Calculated properties

crystal, symmetry, case, functional, remark, result
heavily Be-doped 4H-SiC (P6_3mc) with 2.78% substitution on the Si sublattice (1.3×10²¹ cm⁻³), -, "neutral impurity under periodic boundary conditions, hexagonal-layer site surrounded by 4 C, site-symmetry group 3m, cell held at the undoped r2SCAN lattice, without spin-orbit coupling", TASK on r²SCAN geometries, "not checked against measurements; another form is close in energy, and other methods may prefer it", energy of the lowest minority-spin VBM-derived level relative to the undoped VBM -0.252 eV; minority-spin spectral weight of the lowest VBM sublevel 39 %; dopant-induced shift ΔE of the second-lowest sublevel of the minority-spin valence-band edge 0.374 eV; minority-spin spectral weight carried by the second-lowest level arising from the splitting of the valence band maximum (VBM) 60 %
tetragonal HfSiO₄, "I4₁/amd, #141", "defect pair of a substitutional La impurity at the Hf site and a substitutional La impurity at the Hf site, charge 0, spin 1, about C1 symmetry, nucleus: Si with 4 O at 1.59 to 1.65 Å, 1.65 Å from the atom with the most spin", HSE06, the defect's images may have set the spin's place; the isotropic part lacks core polarization, ²⁹Si a_iso 12.6 MHz; b(²⁹Si) (A∥ = a + 2b) -0.48 MHz